Ta substituting for Hf (14-fold site) in Hf4O [C2/c] (1 in 24) was studied in HSE06, where its substitutional energy equals 0.8 eV.
Silicon incorporated on the aluminum sublattice in Hf2WAl3 [R-3m] (1 of 12 replaced) was studied in r²SCAN, where its substitutional energy equals -0.1 eV.
Within HSE06, manganese incorporated on the tungsten sublattice in TiWCo3Al3 [P-4m2] (1 of 4 replaced) (remark: doubtful: it includes the strain energy of another functional's geometry) is found to have a substitutional energy of -0.4 eV.
Within LDA, antimony incorporated on the sulfur sublattice (site 1 of 3) in AgCu2PS4 [Pmn2_1] (1 of 16 replaced) (remark: doubtful: it includes the strain energy of another functional's geometry) is found to have a substitutional energy of 2.1 eV.
Nb substituting for Co in B20 CoSi [P213] (1 in 16) was studied in PBEsol, where its substitutional energy equals 2.8 eV.
Within r2SCAN+D3(BJ)+SOC, Sn substituting for In (site 3 of 3) in Cu4In3AlSe8 [P1] (1 in 6) (remark: doubtful: it includes the strain energy of another functional's geometry) is found to have a substitutional energy of 1.4 eV.
Zinc incorporated on the indium sublattice in LaScIn [P4/nmm] (1 of 8 replaced) was studied in PET-OMat-S (machine-learned potential), where its substitutional energy equals 0.6 eV.
Platinum incorporated on the aluminum sublattice (site 2 of 2) in D022 tantalum trialuminide [I4/mmm] (1 of 27 replaced) was studied in TM (remark: doubtful: it includes the strain energy of another functional's geometry), where its substitutional energy equals -0.8 eV.
Within r²SCAN, arsenic incorporated on the sulfur sublattice (site 4 of 7) in NbW3S7Se [Cm] (1 of 14 replaced) (remark: doubtful: it includes the strain energy of another functional's geometry) is found to have a substitutional energy of 2.2 eV.
S substituting for Se in Nb5Se4 [I4/m] (1 in 12) was studied in r²SCAN, where its substitutional energy equals -0.5 eV.
Within SCAN+rVV10, I substituting for Te in 1T-HfTe2 [P-3m1] (1 in 18) is found to have a substitutional energy of -0.3 eV.
Al substituting for Au in Y7Au2Te2 [Imm2] (1 in 6) was studied in r²SCAN, where its substitutional energy equals 1.2 eV.
Within r2SCAN+SOC, K substituting for La in La3TiBi5 [P63/mcm] (1 in 12) (remark: doubtful: it includes the strain energy of another functional's geometry) is found to have a substitutional energy of 1.8 eV.
Within r2SCAN+SOC, molybdenum incorporated on the tantalum sublattice in ScTaRuIr [F-43m] (1 of 8 replaced) is found to have a substitutional energy of 1.4 eV.
N substituting for O in BaSr3Sb2O [I4mm] (1 in 5) was studied in SevenNet-l3i5 (machine-learned potential), where its substitutional energy equals 4.0 eV.
Within MACE-MPA-0 (machine-learned potential), Sr substituting for Eu in EuNiSi2 [Cmcm] (1 in 8) (remark: not the ground state) is found to have a substitutional energy of 0.7 eV.
Within r2SCAN+D3(BJ), cadmium incorporated on the aluminum sublattice in LuAlB2O6 [R-3] (1 of 4 replaced) (remark: doubtful: it includes the strain energy of another functional's geometry) is found to have a substitutional energy of 7.7 eV.
Barium incorporated on the strontium sublattice in SrMg11Pt [C2/m] (1 of 4 replaced) was studied in r²SCAN, where its substitutional energy equals 0.1 eV.
Aluminum incorporated on the silicon sublattice in TaIrSi [Pnma] (1 of 8 replaced) was studied in r2SCAN+SOC (remark: doubtful: it includes the strain energy of another functional's geometry), where its substitutional energy equals 0.7 eV.
Within rMS-RPBEl, V substituting for Mo in TiMoC2 [R-3m] (1 in 7) (remark: doubtful: it includes the strain energy of another functional's geometry) is found to have a substitutional energy of -1.0 eV.
Carbon incorporated on the oxygen sublattice (next to 4 Ca) in cubic pyrochlore calcium pyrotantalate (1 of 28 replaced) was studied in HSE06, where its substitutional energy equals 9.2 eV.
Within MS1, barium incorporated on the titanium sublattice in L12 TiPt3 [Pm-3m] (1 of 8 replaced) (remark: doubtful: it includes the strain energy of another functional's geometry) is found to have a substitutional energy of 4.2 eV.
Within PBEsol, cobalt incorporated on the palladium sublattice in Zr2Pd2InSb [I-42d] (1 of 8 replaced) is found to have a substitutional energy of 0.9 eV.
Cadmium incorporated on the indium sublattice (site 3 of 3) in AgIn5 [P4/mmm] (1 of 20 replaced) was studied in MACE-MPA-0 (machine-learned potential), where its substitutional energy equals 0.0 eV.
Within r²SCAN, Au substituting for Mg in Mg2Ti3AlS8 [R-3m] (1 in 4) is found to have a substitutional energy of 2.7 eV.
Within LDA, silver incorporated on the nickel sublattice in Ni2As [Fm-3m] (1 of 16 replaced) (remark: doubtful: it includes the strain energy of another functional's geometry) is found to have a substitutional energy of 1.5 eV.
Within LDA, bismuth incorporated on the antimony sublattice in SrRu4Sb12 [Im-3] (1 of 24 replaced) (remark: doubtful: it includes the strain energy of another functional's geometry) is found to have a substitutional energy of 0.4 eV.
Within SOGGA11, ruthenium incorporated on the vanadium sublattice in copper(II) orthovanadate [P2_1/c] (1 of 4 replaced) (remark: not the ground state; doubtful: it includes the strain energy of another functional's geometry) is found to have a substitutional energy of 5.1 eV.
Within vdW-DF2, arsenic incorporated on the bismuth sublattice in Sc2PBi [P6_3/mmc] (1 of 8 replaced) (remark: doubtful: it includes the strain energy of another functional's geometry) is found to have a substitutional energy of -1.3 eV.
Zn substituting for Mg in MgZr2N3 [Pnma] (1 in 8) was studied in PET-OMat-S (machine-learned potential), where its substitutional energy equals 2.3 eV.
Within HSE06, tin incorporated on the indium sublattice (8-fold site) in ordered In0.5Al0.5As [Amm2] (1 of 12 replaced) is found to have a substitutional energy of 0.2 eV.
Within r2SCAN+D3(BJ), tantalum incorporated on the titanium sublattice in Ti2NbZn3 [P4/mmm] (1 of 8 replaced) (remark: doubtful: it includes the strain energy of another functional's geometry) is found to have a substitutional energy of 0.4 eV.